(110) facet of MgF2, reaction Mg* + 2 F* + 2 NH3(g) → Mg vacancy + Mg(NH2)2(g) + 2 HF(g) at a top Mg atom (originally bonded to 5 F), surface area of 1.58 nm² per cell; HSE06-D3(BJ)//r2SCAN+rVV10 (remark: r2SCAN+rVV10 missed its lab check on which materials etch); overall reaction energy, normalised to the number of atoms removed: 8.51 eV
solid CdF2 in Fm-3m, etch reaction CdF2(s) + 2 H(Me2amd)(g) → Cd(Me2amd)2(g) + 2 HF(g) (Me2amd = N,N'-dimethylacetamidinate); rev-vdW-DF2//r2SCAN+rVV10 (remark: only r2SCAN+rVV10 has a lab check's verdict); overall reaction energy, normalised to the number of atoms removed: 2.49 eV